We ran PBEsol on a neutral Ti vacancy defect (site 2 of 2) in TiTaNbC3 (space group Pm) (relative to the pure elements, supercell of 24 atoms) and found that its defect formation energy is 6.50 eV.
We ran PBE on Hg substituting for In in InAl2N3 (space group Cmc21) (1 in 6) and found that its net spin moment of the cell is 0.999 μB and its largest spin moment on one atom is 0.289 μB.
We ran PBEsol on a neutral N vacancy defect (site 2 of 8) in ordered Si0.5Ge2.5N4 (space group Cc) (relative to the pure elements, supercell of 28 atoms) and found that its defect formation energy is 3.60 eV.
When V2HfSi (space group Fm-3m) is calculated with PBE (remark: doubtful: it includes the strain energy of another functional's geometry), the energy of formation is -0.10 eV/atom.